Computed values

According to HSE, C_O in α-quartz SiO₂ (space group P3₂21, trigonal) (M_tot = 2 μ_B at q = 0, M_tot = 1 μ_B at q = -1) has a total mass-weighted distortion ΔQ (0/-1) of 2.21 amu^½ Å and a maximum ionic displacement between the 0 and -1 charge states of 0.32 Å.
According to HSE, Zr on Hf's site next to a vacancy of O in monoclinic HfO2 (space group P21/c) (on the O site with 4 Hf neighbours at a mean 2.20 Å, net spin 0 μB at charge 0 and 1 μB at charge -1) has a total mass-weighted distortion ΔQ (0/-1) of 1.97 amu^½ Å and a maximum ionic displacement between the 0 and -1 charge states of 0.12 Å.
At the HSE level, the In_Ga–V_N complex in Ga1 N1 (M_tot = 1 μ_B at q = +2, M_tot = 0 μ_B at q = +1) shows a total mass-weighted distortion ΔQ (+2/+1) of 3.33 amu^½ Å and a maximum ionic displacement between the +2 and +1 charge states of 0.19 Å.
At the r²SCAN level, Ru_Al in Al1 N1 (M_tot = 1 μ_B at q = 0, M_tot = 2 μ_B at q = -1) (remark: the spin is unsure) shows a total mass-weighted distortion ΔQ (0/-1) of 0.95 amu^½ Å and a maximum ionic displacement between the 0 and -1 charge states of 0.12 Å.
At the HISS level, Au_Si in beta-Si₃N₄ (space group P6₃/m, hexagonal) (M_tot = 1 μ_B at q = -2, M_tot = 0 μ_B at q = -3) shows a total mass-weighted distortion ΔQ (-2/-3) of 7.17 amu^½ Å and a maximum ionic displacement between the -2 and -3 charge states of 0.48 Å.
According to HISS, interstitial Mn in diamond cubic Si (space group Fd-3m) (net spin 5 μB at charge +2 and 4 μB at charge +1) has a total mass-weighted distortion ΔQ (+2/+1) of 0.92 amu^½ Å and a maximum ionic displacement between the +2 and +1 charge states of 0.08 Å.
At the HSE level, Pt_Si in 4H-SiC (Si_h site, net magnetic moment 2 μB when the charge is 0 and 3 μB when it is -1) (remark: the spin is unsure) shows a total mass-weighted distortion ΔQ (0/-1) of 0.73 amu^½ Å and a maximum ionic displacement between the 0 and -1 charge states of 0.07 Å.
At the HSE level, H_i point defect near the interface of a-Al₂O₃ on a-SiO₂ (site in a-Al₂O₃ at 4.9 Å from interface no. 2, bound to 1 O in the +1 state and to 2 Al in the -1 state) (remark: one site in one model; includes a wider rearrangement of the stack; not converged with the cell's size; this method missed its lab check; includes rebonding) shows a mass-weighted distortion ΔQ (+1/-1) of 20.6 amu^½ Å.